When a hydroxyl's O at interstitial H (charge +1) in Ga-Zn-O in the amorphous phase (Ga:Zn at. ratio 2:1) is calculated with r2SCAN (remark: such values missed their lab check; a learned potential made the glass; some sites include a lasting rearrangement of the glass), the mean abs(C_Q) of ¹⁷O over 32 sites is 6.01 MHz, the minimum absolute nuclear quadrupole coupling constant C_Q of oxygen-17 among 32 sites is 3.34 MHz, the largest absolute ¹⁷O NQCC (C_Q) of 32 oxygen sites is 7.75 MHz, the 1σ variation over 32 sites in the unsigned ¹⁷O NMR quadrupolar coupling C_Q is 0.98 MHz, the ⟨abs(C_Q)⟩ of ¹⁷O over 12 sites bonded to 2 Ga is 6.51 MHz and the average magnitude of C_Q = e²qQ/h for ¹⁷O over the 10 sites with a bonding environment of 1 Ga and 1 Zn is 6.40 MHz.
We ran optB86b-vdW on r²SCAN geometries on dissolved Os in Rh (Fm-3m) (remark: the same calculation in r2SCAN missed its lab check on differences between solutes) and found that its activation energy for vacancy-mediated diffusion at equilibrium, referenced to the most stable site is 4.59 eV.
When an In atom (bonded to 5 O; to 4 O without the defect; 3.32 Å from the defect) at interstitial H (charge -1; as a hydroxyl; nearest metals Ga at 2.3 Å, In at 2.6 Å, In at 2.8 Å, Ga at 3.0 Å and In at 3.3 Å) in In-Ga-O in the amorphous phase (In:Ga at. ratio 3:1) is calculated with r2SCAN (remark: not checked against measurements; a learned potential made the glass; the structure isn't a minimum in HSE06; it may ionize in a larger cell; metals trap two of the electrons, and in HSE06 such forms are almost never as stable as charge +1; includes a lasting rearrangement of the glass; without the cell's charged background, about 0.2 eV higher per unit of positive charge; with the core hole its sign may differ), the initial-state ΔBE(In 1s) vs. the In mean in the defect-free film is 0.24 eV and the initial-state ΔBE(In 1s) vs. the same atom without the defect is -0.01 eV.
When a freestanding (112) thin film (t = 1.81 nm) of NbAs (I4$_{1}$md) (16 atomic layers, unlike faces with the top one Nb-terminated) is calculated with r2SCAN (remark: not checked against measurements; magnetic here, unlike the bulk, perhaps spuriously; the density wasn't fully converged), the energy per atom relative to the bulk crystal at 0 K is 0.225 eV atom⁻¹ and the surface excess energy based on nominal area at 0 K is 1.84 J/m^2.
We ran LC-ωPBE-D3(BJ)/SMD//B3LYP-D4 on the water-phase oxidation of Ge-H in the SiGe model cluster Ge(SiH$_{3}$)$_{3}$-H by H$_{2}$O$_{2}$ with the F⁻ anion (3 further explicit waters, etchant at 1 mol/L, its parts already together, one-step oxidation) (remark: this method missed its lab check; the change with temperature is unreliable; B3LYP-D4 and ωB97M-V disagree, so the saddle may be misplaced; ωB97M-V's barriers for Ge and SiGe are far above those from measured etch rates) and found that its base-10 logarithm of the per-bond Eyring rate in s⁻¹ at 80 °C and a pre-associated etchant concentration of 1 mol L⁻¹ is -15.2.
When the gas-phase ion-pair formation e⁻ + Nb(iPr)F4 → Nb(iPr)F3⁺ + F⁻ + e⁻ is calculated with B2GP-PLYP-D3(BJ)//ωB97X-D3(BJ) (remark: not checked against measurements), the thermochemical onset at 0 K is 9.13 eV.
We ran LDA on r²SCAN+rVV10 geometries on a ferroelectric Pca2_1 ZrO$_{2}$(001) film sandwiched between W(110) electrodes under short-circuit conditions (8 cation planes thick, bcc W strained to fit the film, abrupt single-domain model, polarization counted from cubic fluorite, with 1/2 H added for each outermost cation at its top interface, polarized toward the top interface) (remark: not checked against measurements) and found that its Φ$_{n}$(top interface) − Φ$_{n}$(stoichiometric top interface) is -0.18 eV.
We ran LAK on r²SCAN geometries on an In atom (bonded to 6 O at 2.11 to 2.28 Å) in In-Ga-O in the amorphous phase (In:Ga at. ratio 1:1) (defect-free, quenched sample 7) (remark: such values missed their lab check, which had only other elements; a learned potential made the glass) and found that its ¹¹⁵In C_Q is 109 MHz.
We ran transition-state theory with Eckart tunneling on r²SCAN-D4//ωB97X-D3(BJ) on the abstraction WOF$_{4}$(g) + SiCl$_{3}$(g) → WOF$_{3}$(g) + SiCl$_{3}$F(g) (remark: not checked against measurements; strong spin-orbit coupling is left out) and found that its log₁₀ of the rate coefficient in cm³ molecule⁻¹ s⁻¹ at 100 °C in the high-pressure limit is -16.9, its log₁₀ of the rate coefficient in cm³ molecule⁻¹ s⁻¹ at 200 °C in the high-pressure limit is -16.5, its log₁₀ of the rate coefficient in cm³ molecule⁻¹ s⁻¹ at 300 °C in the high-pressure limit is -16.2 and its log₁₀ of the rate coefficient in cm³ molecule⁻¹ s⁻¹ at 400 °C in the high-pressure limit is -15.9.
When the C$_\text{N}$-H$_\text{i}$ associate in beta-Si$_{3}$N$_{4}$ (P6$_{3}$/m) (on the N site with 3 Si neighbours at a mean 1.73 Å, net spin 0 μB at charge +2 and 1 μB at charge +1, in a metastable form at charge +1) is calculated with DD-r²SCAN (remark: a lower electronic state was found; one charge is never the lowest (negative U); the pair isn't bound at some charges; one vibration describes it poorly; such barriers missed their lab check, and real ones can be far lower), the hole capture barrier E$_{b}$ (classical, CCD, initial charge state q = +1) is 0.25 eV.
When an ordered monolayer of the amine C10H6F17N (R-NH2 → RNH2*, R = 1H,1H,2H,2H-perfluorodecyl) on Ta-terminated (0001) face of θ-TaN is calculated with optB88-vdW on rev-vdW-DF2 geometries (remark: not checked against measurements; the uncoated surface has a lower, rebuilt form; a small difference, which magnifies errors), the ΔE$_{rxn}$ per additional molecule for a coverage change from 2.69 to 3.36 nm⁻² (exothermic if negative) is -2.7 eV and the ΔE$_{rxn}$ per additional molecule for a coverage change from 3.36 to 3.84 nm⁻² (exothermic if negative) is -2.1 eV.
When CH3NC(CH2)NCH3 adsorbed on Al/Cu-terminated θ-CuAl2(101) is calculated with rev-vdW-DF2, the net charge of the adsorbed species by Bader analysis is -1.58 e, the Δφ on adsorption at 1.41 nm² per adsorbate is -0.33 eV and the highest harmonic wavenumber of the adsorbate is 3180 cm^-1.
When a monolayer of Ga$_{2}$SSe$_{2}$ adopting the α-In$_{2}$Se$_{3}$ structure, layer sequence Se–Ga–S–Ga–Se from top to bottom (uniform polarization reversal at fixed lattice) is calculated with LDA (remark: not checked against measurements), the switching energy barrier is 88.50 meV per 5-atom cell.
When a missing aluminum atom near the interface of Al$_{0.25}$Ga$_{0.75}$N coherently grown on GaN(0001) (6.1 Å into the Al0.25Ga0.75N from interface 2, the N face, (000-1), of GaN against Al0.25Ga0.75N, at a site bonded to 4 N) is calculated with r2SCAN (remark: one site in one model; the defect moves or rebonds away from this site; a broken-symmetry spin state; the same calculation in HSE06 missed its lab check), the effective correlation energy U_eff at charge state +2 is -0.42 eV and the effective correlation energy U_eff at charge state +1 is 0.03 eV.
When the complexation equilibrium [Mg(H$_{2}$O)$_{6}$]²⁺ + Br⁻ ⇌ [MgBr(H$_{2}$O)$_{5}$]⁺ + H$_{2}$O in water is calculated with PBE0-D3(BJ)/SMD//B3LYP-D4 with no outer waters (remark: the same calculation in ωB97M-V/SMD missed its lab check; the method's mean absolute error on like measurements is 10.0 log units), the log stability constant (log₁₀ K) at 25 °C is 2.9.
When the first transition state in the aqueous cleavage of the Si-O bond of Si(CH2CH2CF3)(CH3)2-OSiH3 (a cluster model of a silylated oxide or low-k film) by HF (3 further explicit waters, etchant at 1 mol/L, associative path; at this point: Si-F forms and 2 H transfers) is calculated with B3LYP-D4/C-PCM, the Si–O distance to the leaving group is 1.824 Å, the imaginary frequency magnitude is 336 cm^-1, the r(Si–F, forming) is 1.996 Å and the angle between the incoming and leaving groups at the reaction center is 171 °.